Calculated properties

With r2SCAN+rVV10, we obtain for a (112̄0) slab of Zn₂CdMgTe₄ (space group P3m1, trigonal) (4.4 Å film) a surface formation energy of 0.33 J m-2.
With DFT-r2SCAN, we obtain for an indium substitutional on silver in AgLa₄Mg₃ (space group P4/mmm, tetragonal) (1 in 4) a density of states within about 0.4 eV of the Fermi energy of 1.003 states/eV per atom.
Calculations on a neutral Ta vacancy (site 1 of 2) in Zr3Ta2AlC2 (space group P3m1) (32-atom cell, from the pure elements) with PET-OMat-S (machine-learned potential) yield a formation energy E_f of 3.49 eV.
Calculations on CoCu3Al5 (space group C2) with DFT-r2SCAN yield a density of states within about 0.4 eV of the Fermi energy of 0.395 states/eV per atom, a degree of spin polarisation around E_F of -19.13 % and a maximum site-projected spin moment of 1.725 μB.
With Stillinger-Weber (force field), we obtain for a (0 1 0) slab of Zn₂HgTe₃ (space group Cc, monoclinic) (19.8 Å film) a surface formation energy of 0.57 J m-2.
Calculations on a (0001) film of Pt2AuSn4 (about 9 Å thick (on the ordered crystal's own axes), with Al for the outermost Sn) with DFT-HSE06 yield a theoretical band-gap energy of 0.00 eV.
With SevenNet-0 (machine-learned potential), we obtain for CuPd₂V (space group P4/mmm, tetragonal) a bulk modulus of 141 GPa.
With DFT-PBEsol, we obtain for a barium substitutional on lanthanum in Pd₂LaMg₁₀ (space group Fmmm, orthorhombic) (1 in 4) a density of states within about 0.4 eV of the Fermi energy of 0.518 states/eV per atom.